Computed values

rhombohedral Sn₃ZnO₄ [R3m]; rev-vdW-DF2; density: 5.931 g/cm3; nearest-neighbor distance averaged over all atoms: 2.153 Å; lattice constant a: 3.741 Å; cell length c: 33.65 Å; average Zn-site bond length (2 nearest neighbors): 2.095 Å
cubic Ni₂PdSn [F4̄3m]; MACE-MPA-0 (machine-learned potential); lowest q = 0 optical phonon frequency ν_opt (minus sign if imaginary): 123.8 1/cm